Calculated properties

With HSE06 hybrid DFT, we obtain for B on the Mg site adjacent to Ti on the Mg site (B(Mg)–Ti(Mg)) in MgO (Fm3̄m, No. 225) (charge 0, spin 3/2, about C1 symmetry, nucleus: Ti with 6 O at 2.08 to 2.26 Å, part of the defect and with the most spin) (remark: transition-metal guests' couplings missed their lab check; a state with opposed spins is lower; the ground state is unsure; much of the isotropic part may be the PAW potential's error; the orbital term is left out, and may be large) a smallest-magnitude principal value of the ⁴⁷Ti hyperfine tensor of 16.4 MHz, an intermediate-magnitude principal value of the ⁴⁷Ti hyperfine tensor of 31.3 MHz, a ⁴⁷Ti principal hyperfine coupling constant (largest in magnitude) of 31.7 MHz and a core contribution to A_iso(⁴⁷Ti) of 33.5 MHz.
Calculations on a free-standing (111) slab of monoclinic (P21/c) ZrO₂ with 6 cation layers (bare, 1 La_Zr + 1 H_i per 49 Å² cell, dopants in the second cation layer) with r2SCAN on r2SCAN+rVV10 geometries (remark: the same calculation in r2SCAN+rVV10 missed its lab check) yield a relative energy of La at this site vs. the film center (negative if more stable here) of -0.842 eV per La.